First-principles data

Calculations on rhombohedral F$_{6}$NiSr (space group R$\bar{3}$m) with r2SCAN yield an electronic dielectric permittivity ε$_{el}$ (r2SCAN meta-GGA) of 3.04. Calculations on tetragonal ordered HgBr$_{0.5}$Cl$_{0.5}$ (space group I4mm) with r2SCAN yield an electronic dielectric permittivity ε$_{el}$ (r2SCAN meta-GGA) of 5.32. Calculations on cubic sodium tetraselenophosphate (space group I$\bar{4}$3m) with r2SCAN yield an electronic dielectric permittivity ε$_{el}$ (r2SCAN meta-GGA) of 4.70. With r2SCAN, we obtain for trigonal SrSO$_{4}$·H$_{2}$O (space group P3$_{2}$) an electronic dielectric permittivity ε$_{el}$ (r2SCAN meta-GGA) of 2.51. Calculations on rhombohedral AlF$_{6}$LiNa$_{2}$ (space group R$\bar{3}$) with r2SCAN yield an electronic dielectric permittivity ε$_{el}$ (r2SCAN meta-GGA) of 1.90. With r2SCAN, we obtain for rhombohedral Br$_{7}$Cs$_{2}$Tl$_{5}$ (space group R$\bar{3}$m) an electronic dielectric permittivity ε$_{el}$ (r2SCAN meta-GGA) of 4.57. With r2SCAN, we obtain for orthorhombic Cs$_{3}$Pb$_{4}$Tl (space group Cmcm) an electronic dielectric permittivity ε$_{el}$ (r2SCAN meta-GGA) of 7.74. With r2SCAN, we obtain for monoclinic Cl$_{6}$Rb$_{3}$Y (space group P2$_{1}$/c) an electronic dielectric permittivity ε$_{el}$ (r2SCAN meta-GGA) of 2.37. Calculations on KLuF4 (space group P21/m) with r2SCAN yield an electronic dielectric permittivity ε$_{el}$ (r2SCAN meta-GGA) of 2.32. With r2SCAN, we obtain for monoclinic H$_{4}$NiSr$_{2}$ (space group C2/c) an electronic dielectric permittivity ε$_{el}$ (r2SCAN meta-GGA) of 5.93. With r2SCAN, we obtain for orthorhombic HfLuO$_{4}$Rb (space group Pmc2$_{1}$) an electronic dielectric permittivity ε$_{el}$ (r2SCAN meta-GGA) of 3.85. With r2SCAN, we obtain for Rb2Sn2O3 (space group I213) an electronic dielectric permittivity ε$_{el}$ (r2SCAN meta-GGA) of 4.37. With r2SCAN, we obtain for defect chalcopyrite HgGa2S4 (space group I-4) an electronic dielectric permittivity ε$_{el}$ (r2SCAN meta-GGA) of 6.07. Calculations on cubic Cs$_{2}$F$_{6}$HgMg (space group Fm$\bar{3}$m) with r2SCAN yield an electronic dielectric permittivity ε$_{el}$ (r2SCAN meta-GGA) of 2.57. With r2SCAN, we obtain for cubic AcCl$_{6}$Fr$_{2}$Na (space group Fm$\bar{3}$m) an electronic dielectric permittivity ε$_{el}$ (r2SCAN meta-GGA) of 2.56. Calculations on KMgBr3 (space group R3m) with r2SCAN yield an electronic dielectric permittivity ε$_{el}$ (r2SCAN meta-GGA) of 2.67. With r2SCAN, we obtain for rhombohedral I$_{2}$LuO$_{2}$Y (space group R3m) an electronic dielectric permittivity ε$_{el}$ (r2SCAN meta-GGA) of 4.47. With r2SCAN, we obtain for cubic Cs$_{2}$H$_{6}$InNa (space group Fm$\bar{3}$m) an electronic dielectric permittivity ε$_{el}$ (r2SCAN meta-GGA) of 3.62. With r2SCAN, we obtain for orthorhombic trilithium niobate (space group Pmn2$_{1}$) an electronic dielectric permittivity ε$_{el}$ (r2SCAN meta-GGA) of 3.03. Calculations on KNbS2 (space group P63/mmc) with r2SCAN yield an electronic dielectric permittivity ε$_{el}$ (r2SCAN meta-GGA) of 9.89. Calculations on hexagonal CaF$_{9}$NaY$_{2}$ (space group P6$_{3}$) with r2SCAN yield an electronic dielectric permittivity ε$_{el}$ (r2SCAN meta-GGA) of 2.32. Calculations on monoclinic Ga2S3 (space group Cc) with r2SCAN yield an electronic dielectric permittivity ε$_{el}$ (r2SCAN meta-GGA) of 5.47. Measurements on Ga2S3 (γ, F-43m) find an electronic permittivity of 5.8 (298 K, infrared reflectivity). Calculations on rhombohedral As$_{2}$Au$_{3}$Cs$_{2}$Tl (space group R$\bar{3}$m) with r2SCAN yield an electronic dielectric permittivity ε$_{el}$ (r2SCAN meta-GGA) of 10.38. Calculations on tetragonal ClF$_{4}$LaRb$_{2}$ (space group P4/mmm) with r2SCAN yield an electronic dielectric permittivity ε$_{el}$ (r2SCAN meta-GGA) of 2.34. With r2SCAN, we obtain for orthorhombic In$_{2}$Se$_{4}$Si (space group I222) an electronic dielectric permittivity ε$_{el}$ (r2SCAN meta-GGA) of 7.14. With r2SCAN, we obtain for rhombohedral ordered PbSe$_{0.5}$S$_{0.5}$ (space group R$\bar{3}$m) an electronic dielectric permittivity ε$_{el}$ (r2SCAN meta-GGA) of 15.86. Calculations on monoclinic ordered FeSe$_{0.5}$S$_{1.5}$ (space group P2$_{1}$) with r2SCAN yield an electronic dielectric permittivity ε$_{el}$ (r2SCAN meta-GGA) of 15.82. With r2SCAN, we obtain for hexagonal BBaFMgO$_{3}$ (space group P$\bar{6}$c2) an electronic dielectric permittivity ε$_{el}$ (r2SCAN meta-GGA) of 2.70. Calculations on Ca3Al6(BO3)8 (space group R3) with r2SCAN yield an electronic dielectric permittivity ε$_{el}$ (r2SCAN meta-GGA) of 2.30. With r2SCAN, we obtain for monoclinic Br$_{6}$SnSr$_{5}$ (space group C2/m) an electronic dielectric permittivity ε$_{el}$ (r2SCAN meta-GGA) of 4.19. With r2SCAN, we obtain for (H3O)2ThBr6 (space group P321) an electronic dielectric permittivity ε$_{el}$ (r2SCAN meta-GGA) of 2.95. Calculations on orthorhombic BaLu$_{2}$S$_{4}$ (space group Cmcm) with r2SCAN yield an electronic dielectric permittivity ε$_{el}$ (r2SCAN meta-GGA) of 5.75.